Compound & Case & Theory & Remark & A_iso(¹¹⁵In) [MHz] & ¹¹⁵In dipolar hyperfine coupling T (A∥ = A_iso + 2T) [MHz] \\
\hline
bixbyite diindium trioxide & substitutional aluminum impurity at the indium site paired with a substitutional nitrogen impurity at the oxygen site (AlIn–NO), charge +2, spin 1/2, on the In site with 6 O at a mean 2.19 Å, about C1 symmetry, nucleus: In with 5 O at 2.10 to 2.17 Å, 3.04 Å from the atom with the most spin & PBEsol on HSE06 geometries & the isotropic part lacks core polarization & 3.94 & 5.31 \\